Computed values

| Formula | Symmetry | System | Functional | Result |
|---|---|---|---|---|
| LiAgF4 | C2/c | - | hybrid DFT (HSE06) | calculated electronic band gap 3.3 eV |
| AgMgF3 | Pnma | - | the study of doping limits (r²SCAN+rVV10, against HSE06's band edges) | n-type doping limit below the conduction band minimum 1.69 eV |
| orthorhombic TiO(NO3)2 | No. 44 | - | r²SCAN+U+rVV10 | net magnetization 0.0 μB per atom |
| tetragonal Fe3CoRh4 | No. 123 | - | DFT (r2SCAN) | bulk modulus B0 213 GPa |
| cubic Ba4Sb6O19 | No. 201 | - | DFT (r2SCAN) | rigidity modulus 47 GPa; Young modulus 124 GPa |
| rhombohedral Sc4GaS5 | No. 166 | - | DFT (r2SCAN) | mass density 3.59 g/cm³; energy relative to competing phases 164 meV atom⁻¹; cohesive energy Ec 5.20 eV/atom; DOS at EF 0.41 per eV per atom |
| hexagonal Pa2CuAu3 | No. 191 | - | DFT (r2SCAN) | mass density 15.37 g/cm³; energy relative to competing phases 11 meV atom⁻¹; cohesive energy Ec 4.95 eV/atom; DOS at EF 0.39 per eV per atom |
| monoclinic Bi8Ga14TiRuO36 | No. 3 | - | r²SCANh | E_form -1.9 eV/atom |
| monoclinic Cd4(OH)S3Cl | No. 11 | - | hybrid DFT (HSE06) | calculated electronic band gap 2.4 eV |
| OsAsSe | P21/c | (001) surface | r²SCAN+rVV10 | E_vac − EF 4.9 eV |
| tetragonal Hf2TaC3 | No. 139 | - | DFT (r2SCAN) | rigidity modulus 219 GPa; Young modulus 519 GPa |
| rhombohedral MgZrO3 | No. 148 | - | hybrid DFT (HSE06) | calculated electronic band gap 6.2 eV |